Simulation summary

Crystal; Space group; System; Method; Remark; Result; observed
NiAs-type magnesium telluride; P63/mmc, no. 194; +1.5% [1-100]/[11-20] shear strain; r2SCAN; -; ε(0) 18.4; unstrained MgTe (β, wurtzite, P63mc): static permittivity = 6.1
TiNbMoSi; P4mm; -; PBEsol; -; ΔHf -0.42 eV atom⁻¹; -
TiCr2SiC4; P3m1; -; vdW-DF-C09; doubtful: it includes the strain energy of another functional's geometry; ΔHf 0.14 eV atom⁻¹; -
Zr2WSi6; C222, no. 21; -; TPSS; -; density of states N(E) averaged over approximately EF ± 0.2 eV 0.240 states/eV per atom; -